Calculated properties

Task: estimate the hybrid DFT (HSE06) result for scandium oxyiodide (ScOI) (C2/m).
Answer: calculated direct band gap 3.32 eV, calculated energy gap including spin-orbit interaction 2.92 eV and calculated minimum direct band gap with spin-orbit coupling 3.15 eV

Q: What does r2SCAN+rVV10 give for TaURbS6 (P312)?
A: The magnitude of C_Q(S) is 4.40 MHz and the highest NQR transition frequency for S is 2.31 MHz.

Q: What does DFT (r2SCAN) give for Al4InPt3Sr2 (P-4m2)?
A: The shortest Pt–Al bond length is 2.53 Å, the shortest In–Al bond length is 2.68 Å and the shortest Sr–Al bond length is 3.32 Å.

Task: estimate the r2SCAN+rVV10 result for Tl2Cs5Br12 (P-1).
Answer: formation enthalpy -1.28 eV per atom